Computed values

mBEEF predicts that Zn₂Ba₄N₂AsP [Pm] (remark: doubtful: it includes the strain energy of another functional's geometry) has an energy of formation of -0.89 eV per atom. hybrid DFT (HSE06) predicts that the potassium aluminum gallium selenide K₂AlGaSe₄ [C2] (C2 configuration, 33% heteroatomic pairs) has an energy of formation of -1.18 eV per atom. hybrid DFT (HSE06) predicts that Au₂PbSiSe₄ [I222] has an energy of formation of -0.36 eV per atom. DFT-LDA gives Ag2InGaTe4 [I-42m] (remark: doubtful: it includes the strain energy of another functional's geometry) an energy of formation of -0.20 eV per atom. DFT (r2SCAN) gives Mg₃OSe₂ [Immm] an energy of formation of -1.70 eV per atom. DFT (r2SCAN) gives intermetallic CaScMg₄Cu₄ [P-1] (remark: doubtful: it includes the strain energy of another functional's geometry) an energy of formation of -0.05 eV per atom. RPA@r2SCAN gives COS [R3m] an energy of formation of -0.59 eV per atom. N12 predicts that Ge3STe2 [Cm] has an energy of formation of -0.08 eV per atom. SevenNet-0 (machine-learned potential) gives the lead copper oxide PbCu₃O₄ [Pc] (remark: doubtful: it relaxed to a cell whose proportions differ from the given one's by over 8%) an energy of formation of -0.56 eV per atom. PET-MAD-S 1.6+D3(BJ) (machine-learned potential) gives C₃H₉ClSn [P2₁/m] an energy of formation of -0.23 eV per atom. DFT (r2SCAN) gives intermetallic PdPt₄Ni₃ [I4/mmm] an energy of formation of -0.11 eV per atom. TM gives Fe5Pt2 [C2/m] (remark: doubtful: it includes the strain energy of another functional's geometry) an energy of formation of -0.08 eV per atom. DFT (r2SCAN) gives Ca₂GeS₄ [P2₁/m] an energy of formation of -1.54 eV per atom. SCAN+rVV10 predicts that VTaGe [I4/mmm] (remark: doubtful: it includes the strain energy of another functional's geometry) has an energy of formation of -0.18 eV per atom. PET-OMAD-S (machine-learned potential) predicts that Zn₃BeHg₂Mg₂S₈ [Pm] has an energy of formation of -0.80 eV per atom. hybrid DFT (HSE06) gives rock-salt InSe [Fm-3m] an energy of formation of -0.47 eV per atom. When InSe (phase not stated) is measured, the formation enthalpy is -118 kJ/mol (298.15 K).